Calculated properties

[r²SCAN] Ag3CoCu2(11-20) surface (P3m1), 5.4 Å thin film: work function Φ = 4.18 eV
[r²SCAN] Fe4NiPd4(001) surface (I4/mmm), 3.6 Å thin film (remark: doubtful): DOS within ~0.2 eV of E_F = 0.815 states/eV per atom, spin polarisation of the electronic states near the Fermi level = -59.53 %
[HSE06] Mg2SiO4 (Cmc21), Cd substituting for Si, 1 in 10: calculated maximum bandgap in the neighbourhood of the Fermi energy = 5.634 eV, calculated energy gap between occupied and unoccupied states = 0.734 eV; vs observed: undoped Mg2SiO4 (forsterite, Pnma): band gap 7.8 eV
[r2SCAN+D3(BJ)] CaMg3Zn (P21/m): calculated band gap E_g = 0.00 eV
[r2SCAN+SOC] SrMgPt2Zn (I-4m2), (100) surface, 4.2 Å film (remark: doubtful: it includes the strain energy of another functional's geometry): E_surf = 1.04 J m-2
[PBEsol] AlB2-type TaB2 (P6/mmm), (10-11) surface, 8.3 Å film: work function Φ = 4.47 eV; vs observed: TaB2 (P6/mmm): work function 4.09 eV (298 K)
[rVV10] ordered WSnTe1.5S2.5 (P1): calculated band gap E_g = 0.00 eV
[r2SCAN+SOC] CaLaPdCu (F-43m), Lu substituting for La, 1 in 8 (remark: doubtful): substitutional energy = -0.05 eV
[MS0] Mo2RuV3(110) surface (P4/mmm), 6.4 Å thin film: work function Φ = 4.73 eV
[LDA] La2Pd3Sn4Zn (C222), Sb dopant on a Sn site (SbSn) (site 1 of 3), substituted fraction x = 1/12: DOS within ~0.4 eV of E_F = 0.455 states/eV per atom
[r²SCAN] AuPtRhTi (I-4m2), Ga dopant on an Au site (GaAu), substituted fraction x = 1/8: DOS within ~0.4 eV of E_F = 0.483 states/eV per atom
[r2SCAN+rVV10] AuNi3Sb8(0001) surface (R-3), 10.9 Å thin film: calculated band gap E_g = 0.00 eV
[r2SCAN+SOC] ordered In0.375Al0.625P (R3m), Si dopant on a P site (SiP) (site 1 of 8), substituted fraction x = 1/24 (remark: doubtful: it includes the strain energy of another functional's geometry): substitutional energy = 2.24 eV
[r²SCAN] rubidium difluoroiodate (RbIO2F2) (Pca21): volume = 18.9 Å³/atom
[optB88-vdW] SrRu2IrGa4 (R-3m): DOS within ~0.4 eV of E_F = 0.538 states/eV per atom
[r²SCAN] LaNiP2V(100) surface (I-4m2), 7.6 Å thin film: mean distance to the closest neighbouring atom = 2.414 Å, vertical distance between the film's topmost and bottommost nuclei = 8.513 Å, shortest interatomic distance = 2.181 Å